ErCrO4 (I41/amd), bands: r2scan by r²SCAN -> W (frontier d-orbital bandwidth) 1.06 eV, largest transfer integral within the frontier d-band manifold 0.085 eV, energy spread of the frontier d-orbital levels 0.04 eV